First-principles data

When the (010) surface of Hf4ZrN5 in Immm (4.5 Å film) is calculated with PBE, the surface energy per unit area is 1.47 J/m2.